Computed values

Calculations on interstitial W at the 90° Shockley partial in Si (Fd-3m) (Burgers vector 1/6⟨112⟩, line along ⟨110⟩, glide plane (111), core structure: glide set, with the single-period reconstruction, one defect per 15.4 Å of line) with HSE06 on r2SCAN geometries (remark: the same calculation in r2SCAN missed its lab check) yield an Eb to the dislocation (Eb > 0 attractive), EF − E_VBM = 0.1 eV of 0.81 eV and an Eb to the dislocation (Eb > 0 attractive), EF − E_VBM = 0.98 eV of 0.87 eV.
With r2SCAN on r2SCAN+rVV10 geometries, we obtain for an O atom (in OH; bonded to H, and to 2 Cu of the surface) of the adsorbed product of the step H2O → OH* + H* (H2O dissociates at a bond to H) on bare Cu(110) (coverage 0.93 per nm²) (remark: the product may have lower forms) a Q_Bader of O (ground state) of -1.18 e, a Bader charge on O in the core-hole state, including the charge of the hole of -1.01 e and a screening electrons gained by the adsorbate with the core hole (Bader count, which overstates charge transfer) of 0.45.
With rev-vdW-DF2, we obtain for RuF5(g) + 5/6 Al(CH3)3(g) = Ru(s) + 5/6 AlF3(g) + 5/2 CH3F(g) (remark: this method missed its lab check, putting depositions too far uphill) an electronic energy of reaction of -6.40 eV, a reaction free energy at 200 °C with each gas at 1 bar of -6.96 eV, a reaction free energy at 300 °C with each gas at 1 bar of -7.09 eV and a reaction free energy at 400 °C with each gas at 1 bar of -7.22 eV.
With HSE, we obtain for the Ca-S pair (Ca_Hf–S_O) in baddeleyite-type HfO2 (charge +1, spin 1/2, on the O site with 3 Hf at a mean 2.08 Å, about C1 symmetry, nucleus: O with 4 Hf at 2.12 to 2.28 Å, 2.82 Å from the atom with the most spin) (remark: this charge is never the stable one) a local p-channel spin population (PAW-sphere projection) of 0.008 electrons.
With r2SCAN+rVV10, we obtain for the band of the antisymmetric C-H stretch of CH3 bonded to Al (2 modes per cell) at the reacting site after the step O-SiMe3* + AlMe2(OiPr) → O-AlMe(OiPr)* + SiMe4 (earlier: SiMe3(NMe2) binds at O-H and loses NMe2 as HNMe2) on hydroxylated (101) face of α-cristobalite SiO2 with 4.9 OH nm⁻² present as single silanols (1.6 nm² cell) (remark: not checked against measurements; the product may have lower forms) an out-of-plane IR intensity per cell of 6.6 km/mol.
Calculations on a Mo atom (bonded to O and 4 Cl, and to O of the surface) of intact adsorbed MoOCl4 on Mo(110) with half a monolayer of O adsorbed at three-fold hollows in a (2×1) pattern (coverage 0.89 per nm²) with PBEsol ΔSCF on r2SCAN+rVV10 geometries (remark: its lab check passed, but had no case like this; partly dissociated, with a bond stretched by over 18%; at best metastable, as a reacted form is lower; about the mean of a spin-split line; less sure for a transition metal in a compound) yield a Mo 3d5/2 binding energy (referenced to the Fermi level, calibrated to one measured line) of 228.82 eV and a Mo 3d5/2 CLS relative to the substrate component of 0.92 eV.
Calculations on a short-circuited TiB2(0001)/Ga0.67Sc0.33N(0001)/TiB2(0001) capacitor with a wurtzite film and B-terminated electrodes (8 cation planes thick, ordered alloy with zigzag chains of the rarer cation, AlB2-type TiB2 strained to fit the film, single domain) with LDA on r2SCAN+rVV10 geometries (remark: the same calculation in r2SCAN+rVV10 missed its lab check; the electrode is strained by up to 5.3%; an electrode reconstructed; an interface reacted; includes any change in the interface's bonding) yield a ΔΦB for electrons (P away from electrode − P toward electrode) of -0.85 eV.
Calculations on Hf on Al's site next to Mg on Al's site in wurtzite AlN (P63mc) (charge -1, spin 1/2, about Cs symmetry, nucleus: Hf with 5 N at 2.04 to 2.92 Å, part of the defect and with the most spin) with HSE (remark: hardly checked against measurements for such a metal; the orbital term is left out, and may be large; the isotropic part lacks core polarization) yield a ¹⁷⁷Hf isotropic hyperfine parameter a_iso of 89.5 MHz and a dipolar ¹⁷⁷Hf hyperfine coupling constant T (A∥ = a_iso + 2T) of 24.9 MHz.